{"compound": "RbAsSe₂", "space_group": "C2/c", "method": "HSE06 hybrid DFT", "computed lowest direct bandgap [eV]": 2.43, "computed electronic band gap Eg with SOC included [eV]": 2.37}
{"compound": "CaLaFe2Ge4", "space_group": "P1", "method": "r2SCAN meta-GGA", "average Bader volume of Ca [Å^3]": 14.3, "average Bader volume of La [Å^3]": 22.3, "average Bader volume of Fe [Å^3]": 14.5, "average Bader volume of Ge [Å^3]": 23.2}
{"compound": "Lu5Co4Si14", "space_group": "P21/c", "method": "r2SCAN meta-GGA", "Fermi-level density of states [per eV per atom]": 0.27}
{"compound": "Al₂CuNi₃Ti₂", "space_group": "P3m1", "method": "r2SCAN meta-GGA", "unscreened free-electron (Drude) plasma energy [eV]": 3.04, "smallest eigenvalue of the unscreened plasma frequency tensor [eV]": 1.80, "lowest plasmon energy ħω_pl [eV]": 15.54, "αs (opaque sample) [%]": 47, "T_vis of a 10 nm film [%]": 17, "spectral extent of optical hyperbolicity [eV]": 0.00}
{"compound": "TbCu2Ge2", "space_group": "I4/mmm", "method": "r2SCAN meta-GGA", "interband part of Im ε(ω) at a photon energy of 3 eV": 13, "interband part of Im ε(ω) at a photon energy of 5 eV": 10}
{"compound": "CuRh₉Ta₂", "space_group": "P4/mmm", "method": "r2SCAN meta-GGA", "Fermi-level DOS including spin-orbit effects [per eV per atom]": 0.86, "cohesion energy calculated with SO coupling [eV/atom]": 5.92}
{"compound": "Ta2Mn3Si", "space_group": "P63/mmc", "method": "r2SCAN meta-GGA", "volume per atom [Å³/atom]": 13}
{"compound": "In₆IrBa", "space_group": "P4/mmm", "method": "r2SCAN meta-GGA", "(ρλ)_max (worst transport axis) [×10⁻¹⁶ Ω m²]": 30.1}